Simulation summary

orthorhombic ordered Sn₀.₅Si₀.₅O₂(110) (space group C222₁), 10.2 Å thick film
functional: r2SCAN
electron affinity: 5.53 eV

L12 PtNi3 (space group Pm-3m), Ag substituting for Pt, 25% Ag
functional: PBE
lattice constant a: 3.665 Å
mean distance from the doped site to its 12 nearest neighbours: 2.617 Å
change in volume per atom: 0.804 %

monoclinic Y₄HfTi₂SnO₁₄ (space group C2/m)
functional: PBEsol
formation energy: -3.28 eV/atom

rhombohedral CdInAlO₄ (cadmium indium aluminum oxide) (space group R3m), (112̄0) surface, 6.7 Å thick film
functional: PBE+D3
remark: doubtful: it includes the strain energy of another functional's geometry
surface energy: 1.12 J/m2